{"compound": "the gas-phase dissociation VCl3(NEt2)⁻ → VCl2(NEt2)⁻ + Cl", "method": "ωB97M-V//ωB97X-D3(BJ)", "remark": "not checked against measurements", "dissociation energy at 0 K [eV]": 4.38}